- Rb₂SbO₆H₅ [P1̄]: r2SCAN shifted to the HSE06 gap n_∞ 1.63, high-frequency dielectric constant 2.65, refractive index at 589 nm 1.64, static electronic birefringence 0.037, Δn(589 nm) 0.038, Abbe no. 56
- KSb(NO3)F3 [Pbca]: r2SCAN shifted to the HSE06 gap n_∞ 1.63, high-frequency dielectric constant 2.67, refractive index at 589 nm 1.66, static electronic birefringence 0.021, Δn(589 nm) 0.026, Abbe no. 31
- EuNaP₄O₁₂ [P2₁/c]: r2SCAN shifted to the HSE06 gap n_∞ 1.58, high-frequency dielectric constant 2.50, refractive index at 589 nm 1.60, static electronic birefringence 0.036, Δn(589 nm) 0.040, Abbe no. 45
- C10H13CuN3O6 [P-1]: r2SCAN+rVV10 shifted to the HSE06 gap n_∞ 1.73, high-frequency dielectric constant 3.00, refractive index at 589 nm 1.77, static electronic birefringence 0.407, Δn(589 nm) 0.461, Abbe no. 25
- Zr2ON2 [P1]: r2SCAN shifted to the HSE06 gap n_∞ 2.57, high-frequency dielectric constant 6.61, refractive index at 589 nm 2.70, static electronic birefringence 0.043, Δn(589 nm) 0.054, Abbe no. 15
- CmMnAsO [P4/nmm]: r2SCAN shifted to the HSE06 gap n_∞ 3.08, high-frequency dielectric constant 9.48, refractive index at 589 nm 3.51, static electronic birefringence 0.309, Δn(589 nm) 0.333, absorption threshold for vertical transitions at α = 1 μm⁻¹ 1.56 eV
- FeBaO₂Br [C2/m]: r2SCAN+U shifted to the HSE06 gap n_∞ 1.90, high-frequency dielectric constant 3.61, refractive index at 589 nm 1.96, static electronic birefringence 0.112, Δn(589 nm) 0.138, Abbe no. 21
- Ce₂K₂S₅ [Cmce]: r2SCAN+rVV10 shifted to the HSE06 gap n_∞ 2.84, high-frequency dielectric constant 8.09, refractive index at 589 nm 3.00, static electronic birefringence 0.658, Δn(589 nm) 0.551, absorption threshold for vertical transitions at α = 1 μm⁻¹ 1.46 eV